rev-vdW-DF2 run on O absorbed interstitially below the stepped Rh(211) surface, O coverage 5.6 atoms/nm² (4 per cell), most weakly bound atom at its most stable site 2.15–4.3 Å below the surface, the rest staying adsorbed (remark: this method missed its lab check on pure metals) finished: E − E(O on surface) = 2.81 eV
RPBE on rescaled rev-vdW-DF2 geometries run on interstitial O in the subsurface region of the Si-terminated MnP-type RhSi(011) surface, axes b < a < c, O adlayer of 5.1 atoms/nm² (4 per cell), minimum-energy site at depth 2.15–4.3 Å for the most weakly bound atom, with the rest left on the surface (remark: the same calculation in rev-vdW-DF2 missed its lab check on pure metals; a host atom moved far off its site; reference state: metastable, as a structure with a displaced host atom lies lower) finished: E − E(O on surface) = 1.94 eV